Compound, Space group, System, Method, Remark, Maximum site-projected spin moment [μ_B]
orthorhombic UO₂Br, "Cmcm, No. 63", -, rVV10, -, 0.862
L12 MnPd₃(111), "Pm-3m, No. 221", d_slab = 6.7 Å, HISS, -, 4.579
triclinic Ca₄In₈O₁₅N, "P1, No. 1", -, LDA, -, 0.436
α-Sr₂VO₄, -, -, HSE06, -, 0.814
4H-SiC, P63mc, "Ag substituting for Si (site 1 of 2), 1 in 16", LDA, -, 0.158
tetragonal Y₂O₂BrI, "P4mm, No. 99", "selenium incorporated on the bromine sublattice, 1 of 4 replaced", r²SCAN+D3(BJ), "doubtful: differences from other cells or methods may come from unequal k-meshes, smearings or other settings", 0.718
orthorhombic TlCrO₂Cl₂, "Pmm2, No. 25", "isolated sheet, layer count 1", vdW-DF2, -, 2.772
PuOF, P4/nmm, -, PBEsol+U, -, 4.381